{"formula": "W3Mo2Ni", "sg": "Amm2, no. 38", "case": "(010)-oriented surface, t_film = 9.7 Å", "xc": "HISS", "calculated band gap [eV]": 0.0}
{"formula": "LiBaAs", "sg": "P-6m2, no. 187", "case": "Ba-site Y, 1-in-8 replacement", "xc": "r²SCAN", "net spin moment of the cell [μB]": 1, "largest spin moment on one atom [μB]": 0.082}
{"formula": "In6GaN2As5", "sg": "Cm, no. 8", "xc": "r²SCAN", "density of states within about 0.4 eV of the Fermi level [states/eV per atom]": 0.095}
{"formula": "Ti2GaGe3", "sg": "Amm2, no. 38", "case": "(010)-oriented surface, t_film = 10.9 Å", "xc": "HSE", "calculated band gap [eV]": 0.0}
{"formula": "In2SnSiO6", "sg": "P31m, no. 157", "xc": "r²SCAN", "volume [Å³ per atom]": 15}
{"formula": "K2CuIrH6", "sg": "P-3m1, no. 164", "case": "neutral Ir monovacancy, pure-element reservoirs, 60-atom supercell", "xc": "r²SCAN", "remark": "doubtful: the cell's symmetry or starting geometry may have kept it from a lower structure", "formation energy [eV]": 5.3}
{"formula": "AuGeP2", "sg": "I-42d, no. 122", "case": "(110)-oriented surface, t_film = 7.8 Å", "xc": "optB88-vdW", "ionization energy [eV]": 5.3}
{"formula": "Ni2Mo3O8", "sg": "P63mc, no. 186", "case": "O-site H (next to 2 Mo and 2 Ni), 1-in-16 replacement", "xc": "HSE03", "remark": "doubtful", "net spin moment of the cell [μB]": 7}